Computed values

- Si(111), with one H on each top Si atom, etch step (*Si)SiF3 + H2O2(g) → *Si(OH) + SiF3(OH)(g) (H2O2 breaking the last Si-Si back bond; once the site has reacted with 2 HF), 1.15 nm² cell: RPBE//r²SCAN+rVV10 (remark: not checked against measurements) adsorption energy before reaction (negative if bound) 0.08 eV, reaction energy (from the separated reactants to the separated products) -5.05 eV, reaction energy (from the separated reactants to the adsorbed products, before desorption) -4.96 eV, desorption energy of the gaseous product -0.09 eV
- Cu(C2H5) adsorbed on Cu(111): optB88-vdW//rev-vdW-DF2 (remark: the same calculation in rev-vdW-DF2 missed its lab check) formation energy (against Cu(s), CH4(g) and H2(g)) 2.01 eV